CaCu2GaGe in Imm2 by r2SCAN => density of states within about 0.2 eV of the Fermi energy 0.361 states/eV per atom
PtCu6 in I4/mmm, No. 139 by HISS => density of states within about 0.2 eV of the Fermi energy 0.221 states/eV per atom
In2AsSb in P4/nmm, (100) surface, 8.5 Å film by r2SCAN (remark: doubtful) => density of states within about 0.2 eV of the Fermi energy 0.346 states/eV per atom
Pd3S(100) slab in Cmcm, No. 63, 7.3 Å film by r2SCAN => density of states within about 0.2 eV of the Fermi energy 0.471 states/eV per atom